DFT results

r²SCAN ΔSCF on HSE06 geometries gives a Si atom (bonded to 3 O at 1.63 to 1.64 Å and 1 Si at 2.42 Å; 1.4 Å from the defect's centre; 3.9 Å into the amorphous SiO2 from the interface) at an O vacancy (charge 0; 3.1 Å into the amorphous SiO2 from the interface) in a stack of (001)Si/SiO2 structure (remark: atoms' shifts narrowly missed their lab check; one small model of the interface; the frozen core made Si's shifts 12% too large in test molecules) an E_B(Si 2p, with defect) − E_B(Si 2p, same atom without defect) of -0.75 eV.